First-principles data

[DFT (r2SCAN)] Lu4PdPt3P4 (Fmm2): mass density = 11.58 g/cc, mean distance to the closest neighbouring atom = 2.569 Å, lattice parameter a = 7.561 Å, b = 8.157 Å, c-axis lattice parameter = 14.10 Å, average bond length from Pt to its 3 closest atoms = 2.354 Å
[DFT (r2SCAN)] SrCoF6 (R-3m): mass density = 4.292 g/cc, mean distance to the closest neighbouring atom = 1.946 Å, lattice parameter a = 7.131 Å, c-axis lattice parameter = 6.866 Å, ⟨dNN⟩ (Sr site, 12-fold coordination) = 2.696 Å
[DFT (r2SCAN)] BaCa2Sb2 (P-3m1): mass density = 3.902 g/cc, mean distance to the closest neighbouring atom = 3.247 Å, lattice parameter a = 5.195 Å, c-axis lattice parameter = 8.395 Å, ⟨dNN⟩ (Sb site, 4-fold coordination) = 3.167 Å
[DFT (r2SCAN)] BeCd3S4 (I-42m): mass density = 4.466 g/cc, mean distance to the closest neighbouring atom = 2.288 Å, lattice parameter a = 5.633 Å, c-axis lattice parameter = 11.12 Å, mean distance between the S site and its first-shell neighbors = 2.135 Å